Task: estimate the HSE06-D3(BJ)//r2SCAN+rVV10 result for the reaction O-SiMe3* + Sn(NMe2)4 → O-Sn(NMe2)3* + SiMe3(NMe2) (inhibitor's displacement; following O-H* + SiMe3(NMe2) → O-SiMe3* + HNMe2; the grafted Si is bonded to one O of the surface) on hydroxylated α-cristobalite SiO₂(101) with 4.9 single silanols per nm² (1.63 nm² simulation cell) (remark: not checked against measurements).
Answer: reactant adsorption energy (negative if bound) -1.35 eV, E_rxn (separated products vs. separated reactants) -0.37 eV, reaction energy at the most stable site found, from separated reactants to separated products -0.45 eV and ΔE_rxn from the separated reactants to the adsorbed products, prior to desorption -0.03 eV

Q: What does HSE06-D3(BJ)//r2SCAN+rVV10 with a ωB97M-V cluster correction give for the reaction In(CH3)3(g) → In(CH3)2* + CH3* (dissociative adsorption) at two bonded surface atoms (bare Si and bare Si) on H-covered Si(110) surface, apart from the reacting sites (1.25 nm² simulation cell) (remark: not checked against measurements)?
A: The reactant adsorption energy (negative if bound) is -0.87 eV and the energy change on going from the separated reactants to the product is -3.29 eV.